monolayer h-BN, reaction H2O → OH* + H* (dissociative adsorption), 1.35 nm² supercell / transition-state theory on RPBE//r2SCAN+rVV10 (remark: r2SCAN+rVV10 missed its lab check on barriers) / log10 of the barrier-crossing rate in s⁻¹ per vacant site from the gas phase at 100 °C and 1 Torr -21.0 / log10 of the barrier-crossing rate in s⁻¹ per vacant site from the gas phase at 200 °C and 1 Torr -16.2 / log10 of the barrier-crossing rate in s⁻¹ per vacant site from the gas phase at 300 °C and 1 Torr -13.1 / log10 of the barrier-crossing rate in s⁻¹ per vacant site from the gas phase at 400 °C and 1 Torr -10.9
gaseous NbF4(OtBu)⁻, doublet, anion of: (tert-butoxo)tetrafluoroniobium / ωB97X-D3(BJ) / q_Hirshfeld(Nb) 0.80 e / least positive fluorine partial atomic charge (Hirshfeld) -0.40 e / highest Hirshfeld charge on any F atom -0.33 e / Hirshfeld charge of the tert-butoxy group -0.38 e / Nb Hirshfeld spin population 0.81 / minimum Hirshfeld spin population on any F atom 0.01
Si(100)-(2×1), with one H on each dimer atom, etch step (*Si)2(*SiH)SiH + F2(g) → (*Si)2SiHF + *SiHF (F2 breaking the Si-Si dimer bond; doped with As; As in place of a subsurface Si, two bonds from the site), 1.18 nm² cell / HSE06-D3(BJ)//r2SCAN+rVV10 (remark: not checked against measurements; a state is metallic, and so sensitive to the k-mesh; for very heavy doping, and the dopant's effect is uncertain by about 0.1 eV; its electronic state is in doubt) / E(product) − E(separated reactants) -7.58 eV
HfS2 (P-3m1) with Ta on 4.17% of the Hf sites (6.2×10²⁰ cm⁻³), bulk layered crystal, periodic array of neutral dopants, at the undoped r2SCAN+rVV10 lattice, site symmetry -3m, no spin-orbit coupling / LAK on r2SCAN+rVV10 geometries (remark: not checked against measurements; another form is close in energy, and other methods may prefer it) / calculated average majority-spin Ta d-level energy in the gap above the valence-band edge 1.24 eV / calculated minimum energy of the spin-majority Ta d level in the band gap, measured from the valence band maximum 1.14 eV / calculated upper band edge of the in-gap Ta d level (majority spin) above the VB edge 1.27 eV / occupation of the Ta d level in the gap, majority spin 100 % / Ta character of the majority spin in-gap Ta d level 51 %